Calculated properties

Q: What does HSE06 give for zinc blende aluminum phosphide (F-43m, no. 216)?
A: The calculated maximum bandgap in the neighbourhood of the Fermi energy is 2.414 eV and the calculated electronic gap between occupied and empty levels is 2.414 eV.
Experimentally, it has a band gap of 2.45 eV (300 K, indirect).

Q: What does PBEsol give for Fe2O3 (R-3c)?
A: The net magnetic moment μ is 0.40 μB/atom.
Experiment gives Fe2O3 (maghemite (γ)) a saturation moment per atom of 0.486 μB (0 K).

Task: estimate the PBEsol result for the Cr2NCl (11-20) surface (P3m1, no. 156) (7.8 Å thick layer) (remark: doubtful).
Answer: average nearest-neighbor distance 1.913 angstrom, film thickness (nucleus to nucleus) 8.341 angstrom and separation of the closest pair of atoms 1.710 angstrom

Q: What does PBE+D3(BJ) give for the calcium lead tin oxide Ca2PbSnO6 (C2/m, no. 12)?
A: The formation energy per atom is -2.02 eV per atom.

Task: estimate the PBE result for the ordered Hf0.5Zr0.5O2 (001) surface (P21, no. 4) (5.3 Å thick layer).
Answer: conduction band minimum below the vacuum level 1.65 eV

Task: estimate the PBEsol result for a Zn_Al center (4-fold site) in intermetallic SrAl4 (I4/mmm, no. 139) (site fraction 1/20).
Answer: N(E) within ~0.4 eV of EF 0.279 states/eV per atom

Q: What does r2SCAN+rVV10 give for the ordered Mg0.2Zn0.8S (100) surface (I-4, no. 82) (17.1 Å thick layer)?
A: The conduction band minimum below the vacuum level is 4.21 eV.

Q: What does PBE give for a S_P center in ordered GaAs0.75P0.25 (P-43m, no. 215) (site fraction 1/4) (remark: doubtful: it includes the strain energy of another functional's geometry)?
A: The substitution energy is 0.40 eV.

Task: estimate the PBEsol result for the ordered Sn0.5Si0.5 (100) surface (Pmma, no. 51) (8.5-Å-thick slab passivated with hydrogen).
Answer: slab thickness between the outermost non-H nuclei 6.655 angstrom and closest contact distance among atoms other than hydrogen 2.353 angstrom

Q: What does AM05 give for the (10-10) surface of AuCuIn2 (P-3m1) (10.9 Å film) (remark: doubtful)?
A: The N(E) within ~0.2 eV of EF is 0.402 states/eV per atom.

Q: What does SCAN give for HfSiC2 (P3m1, no. 156)?
A: The calculated maximum bandgap in the neighbourhood of the Fermi energy is 1.355 eV and the calculated electronic gap between occupied and empty levels is 1.355 eV.

Task: estimate the LDA result for the WZ gallium arsenide (11-20) surface (8.0 Å thick layer).
Answer: calculated Eg 1.30 eV
When bulk GaAs (cubic, F-43m) is measured, the band gap is 1.42 eV (direct).

Task: estimate the GFN1-xTB (tight binding) result for intermetallic W6Ta (P-1, no. 2).
Answer: V/N 16.8 Å^3/atom

Q: What does PW91 give for the Al2GaP2As (11-20) surface (P3m1, no. 156) (5.9 Å thick layer) (remark: doubtful: it includes the strain energy of another functional's geometry)?
A: The γ_surf is 0.83 J/m².

Q: What does PBE give for intermetallic Cu4Al3 (R-3m, no. 166)?
A: The N(E) within ~0.2 eV of EF is 0.307 states/eV per atom.

Task: estimate the LDA result for a sheet of SnZnTe2 (R3m) (3 layers) (remark: doubtful).
Answer: vacuum work function 5.87 eV